Simulation summary

Formula & Theory & Result \\
\hline
P-on-Si defect in atomic layer 4 (site 1, next to 4 Si atoms) of the Si/amorphous Co₀.₅₀Si₀.₅₀ junction, sample 2 & r2SCAN (VASP, relaxed, k points: 4) & dopant segregation energy referenced to the bulk -0.847 eV; change in electron Schottky barrier height -0.802 eV; ΔV on dopant incorporation -2.33 Å³ \\
nitrogen diffusion via the O–Si⁴⁺–O path around site 10 (∠Si–O–Si = 137° and 121°) in Si(001)/SiO₂ interface model B & PET-MAD (a learned potential) & hop reaction energy (E_FS − E_IS) 0.645 eV; E_mig 2.04 eV \\
oxygen on Mo(110) at +4% strain & r2SCAN (VASP, four layers) & oxygen adsorption energy (θ = 1/4 ML) -4.50 eV; energy of adsorption of additional oxygen from 1/4 up to 1/2 monolayer coverage -4.23 eV; incremental adsorption energy of O from 1/2 to 1 ML coverage -3.72 eV; out-of-plane O vibration frequency at 1/4 monolayer 452 1/cm \\
Al-on-Si defect in atomic layer 4 (site 1, next to 4 Si atoms) of the Si/amorphous Mo₀.₃₃Si₀.₆₇ junction, sample 3 & PET-MAD (a learned potential, unrelaxed) & dopant segregation energy referenced to the bulk 0.271 eV \\
O-decorated Ru (101̄1) grain boundary (interstitial sites 2 and 3 occupied) & DFT-r2SCAN & average segregation energy per defect -1.98 eV; grain boundary excess energy -4.25 J m⁻²; grain-boundary free volume 1.41 angstrom \\
oxygen on the (111) face of aluminum with a layer of rhenium just beneath the top atomic layer & BEEF-vdW (VASP) & oxygen adsorption energy (θ = 1/4 ML) -4.17 eV; out-of-plane O vibration frequency at 1/4 monolayer 446 1/cm \\
Mo Σ5(310) GB with interstitial P (site 1) and substitutional F (large-volume site) & PET-MAD (a learned potential) & average segregation energy per defect -2.39 eV; grain boundary excess energy -3.22 J m⁻²; grain-boundary free volume 1.86 angstrom \\
wide model 1 of the a-Ti₀.₅₀Si₀.₅₀/Si interface with P_Si in plane 5 (site 8, 4 Si in the first shell) & r2SCAN (our DFT code, unrelaxed) & dopant segregation energy referenced to the bulk -0.19 eV; change in electron Schottky barrier height -0.370 eV \\